Si5Sn [Imm2], (010) slab, 17.8 Å slab, dangling bonds saturated with H | LDA | ionization potential (IP) 4.38 eV
SSeZn2 [P6_3mc], gallium on the zinc site (next to 1 S and 3 Se), substituted fraction x = 1/16 | PBE (remark: doubtful: the moment doesn't fit the electron count, so bands are partly filled on this k-mesh) | computed width of the largest electronic gap close to E_F 1.096 eV | computed HOMO-LUMO energy gap ΔE_HL 0.000 eV
Mo2SSe3 [Pmn2_1], chlorine on the selenium site (site 1 of 3), substituted fraction x = 1/12 | LDA (remark: doubtful: it includes the strain energy of another functional's geometry) | substitution energy E_sub 0.45 eV
PtS2Se2Sn [Pm], free-standing 2D crystal, N = 3 layers | LDA (remark: doubtful) | ionization potential (IP) 6.14 eV
MoSeTe [Pm] | optB88-vdW (remark: doubtful) | electron effective mass m* 0.60 m_0
Al2AsIn2Sb3 [Cmm2] | MACE-MPA-0 (machine-learned potential) | enthalpy of formation -0.18 eV atom⁻¹
AlInN3Sc [P3m1] | PBEsol | volume 10.7 Å³ per atom
CdS4TeZn4 [R3m], (11-20) slab, 6.0 Å slab | PBE+D3(BJ) | electron affinity χ 3.52 eV
Zr3TeS2 [R32] | PBE | volume 20.2 Å³ per atom
AlInO3 [R32], nitrogen on the oxygen site (next to 2 Al and 2 In), substituted fraction x = 1/24 | LDA (remark: doubtful) | computed width of the largest electronic gap close to E_F 1.433 eV
ZrTiN2 [R-3m], (10-10) surface, 3.6 Å film | LDA | work function Φ 3.28 eV
AuPt [P4/mmm] | SevenNet-0 (machine-learned potential) | volume 16.8 Å³ per atom
CuPt3 [Pmmm], (110) slab, 4.5 Å slab | PBE | electronic density of states near the Fermi level (within about 0.2 eV) 1.523 states/eV per atom
In3O6Sc [R3], lead on the indium site (site 3 of 3), substituted fraction x = 1/12 | PBE | net spin magnetisation per cell 0.925 μ_B | maximum local spin moment 0.194 μ_B
Al2NbO8Ta [Cm] | PBEsol | computed width of the largest electronic gap close to E_F 3.698 eV | computed HOMO-LUMO energy gap ΔE_HL 3.698 eV
Al5PAs3Sb [Imm2], (010) surface, 8.2 Å film | PBE+D3(BJ) (remark: doubtful: it includes the strain energy of another functional's geometry) | surface energy per unit area 0.91 J/m^2